First-principles data

N8Pb3Si3 in R3 (lattice fixed to that of Ge3Si3N8) was studied in vdW-DF-cx, where its hole effective mass (harmonic mean over directions) equals 1.154 m_0.

matlockite-type BaFI (-0.75% [110] uniaxial strain) was studied in r²SCAN (remark: doubtful), where its hole effective mass (harmonic mean over directions) equals 1.014 m_0.

Within LDA, CsSrBr3 in Cm (remark: doubtful) is found to have a hole effective mass (harmonic mean over directions) of 1.549 m_0.

Within PBEsol, ordered Hg0.2Zn0.8S in R3m is found to have a hole effective mass (harmonic mean over directions) of 0.440 m_0, a polycrystalline shear modulus in the Voigt-Reuss-Hill approximation of 28.99 GPa, a VRH-averaged elastic modulus E of 76.88 GPa, a C11 of 115.6 GPa and a C12 of 51.28 GPa.

4H-CSi (+0.8% (11-20) biaxial strain) was studied in PBE, where its hole effective mass (harmonic mean over directions) equals 0.725 m_0. Measurements on unstrained CSi (4H, P63mc) find a hole mass of 1 m_e (density-of-states).

Within rev-vdW-DF2, Bi2GeSb2Te7 in P3m1 (+0.5% (0001) biaxial strain) (remark: doubtful: the gap is so narrow that the bands may be inverted) is found to have a hole effective mass (harmonic mean over directions) of 0.059 m_0.

Within r²SCAN, AlGa2LuO6 in R3 is found to have a hole effective mass (harmonic mean over directions) of 2.643 m_0.

cubic perovskite CaO3Zr (lattice fixed to that of SrZrO3) was studied in revPBE (remark: doubtful), where its hole effective mass (harmonic mean over directions) equals 1.365 m_0.

ordered Zr0.25Ti0.75O2 in C222 (+2.4% (100) biaxial strain) was studied in PBE (remark: doubtful), where its hole effective mass (harmonic mean over directions) equals 3.005 m_0.

MoO9W2 in Cmmm (+1.2% (001) biaxial strain) was studied in PBE (remark: doubtful: the gap is so narrow that the bands may be inverted), where its hole effective mass (harmonic mean over directions) equals 1.937 m_0.

AlGa5P6 in C222 (-2.4% (001) biaxial strain) was studied in GLLB-SC, where its hole effective mass (harmonic mean over directions) equals 0.272 m_0.

Within PBE, SrCaSn2O6 in P4/mmm (on the lattice of SrPbSn2O6) (remark: doubtful) is found to have a hole effective mass (harmonic mean over directions) of 1.099 m_0.

Within PBE, GeO8SiZr2 in I-4 is found to have a hole effective mass (harmonic mean over directions) of 1.587 m_0.

demicheleite-(I) (BiSI) in Pnma (-3% uniaxial strain along [100]) was studied in r2SCAN+rVV10, where its hole effective mass (harmonic mean over directions) equals 1.428 m_0, its strain energy Es equals 3.012 meV atom⁻¹ and its uniaxial stress σ (positive in tension) equals -1.011 GPa.

Within PBEsol, Ge2O6Sn in C2 (+2% equibiaxial strain in (010), other strain components zero) (remark: doubtful) is found to have a hole effective mass (harmonic mean over directions) of 6.169 m_0.

Within PBEsol, CuH2N in I-4 (at p = 2 GPa) is found to have a hole effective mass (harmonic mean over directions) of 2.397 m_0.